We ran rev-vdW-DF2//r2SCAN+rVV10 on the reaction [C2H5S]* + Ru(EtCp)2 → EtCp* + [C2H5S]Ru(EtCp) (Ru(EtCp)2 = bis(ethylcyclopentadienyl)ruthenium) at a full inhibitor layer of diethyl sulfide (bound by Et2S → C2H5S* + C2H5*; 2.2 per nm²), less one molecule per cell, on TiN (100), bare (slab cell with a surface area of 1.78 nm²) (remark: not checked against measurements) and found that its ΔE_rxn (separated reactants → separated products) is 2.41 eV.

We ran HSE06-D3(BJ)//r2SCAN+rVV10 on the reaction Ru(cymene)(C6H7)* + H2 → RuH(C6H7)(cymene·H)* on Cu2O(100) with 5.6 bridging OH per nm² (a model of copper's native oxide), carrying the product of Ru(cymene)(chd) → C16H21Ru* + H* (by C-H scission, and then H2O leaves to the gas, taking the surface's OH with it) (slab cell with a surface area of 1.43 nm²) (remark: not checked against measurements; the precursor's own reaction is doubtful) and found that its ΔEr for forming the adsorbed products from the non-interacting reactants is 0.88 eV.

We ran ωB97M-V//r2SCAN+rVV10 on the reaction [C4H9S]* + GaMe3 → Me* + [C4H9S]GaMe2 (GaMe3 = trimethylgallium) at a full inhibitor layer of butanethiol (bound by BuSH + OH* → C4H9S* + H2O; 3.3 per nm²), less one molecule per cell, on amorphous HfO₂ film surface with an areal OH density of 6.7/nm² (slab cell with a surface area of 1.19 nm²) (remark: not checked against measurements; one patch of a glass that a learned potential made) and found that its ΔE_rxn (separated reactants → separated products) is 1.91 eV.

We ran optB88-vdW//r2SCAN+rVV10 on the reaction O-H* + RuCp2 → O-Ru(C5H5)* + CpH (RuCp2 = bis(cyclopentadienyl)ruthenium) on amorphous RuO₂ film on Ru(0001) bearing 3.8 OH/nm² (model of the native oxide on Ru) (slab cell with a surface area of 1.57 nm²) (remark: not checked against measurements; its electronic state is in doubt; one patch of a glass that a learned potential made) and found that its ΔEr for forming the adsorbed products from the non-interacting reactants is -0.70 eV, its ΔE_rxn (separated reactants → separated products) is 0.66 eV, its annealed-surface reaction energy, separated reactants to separated products is 0.15 eV and its desorption energy E_des of the gas-phase product is 1.36 eV.